Simulation summary

PBEsol on HSE06 geometries run on monoclinic HfO2 (P21/c, No. 14), Si-C pair (Si_{Hf}–C_{O}), charge -1, spin 1/2, on the O site with 4 Hf at a mean 2.20 Å, about C1 symmetry, nucleus: Hf with 6 O at 2.03 to 2.26 Å and 1 C at 2.38 Å, 2.38 Å from the atom with the most spin (remark: this charge is never the stable one; the isotropic part lacks core polarization) finished: isotropic ¹⁷⁷Hf hyperfine coupling a = 73.6 MHz, axial ¹⁷⁷Hf hyperfine coupling b (A∥ = a + 2b) = 9.68 MHz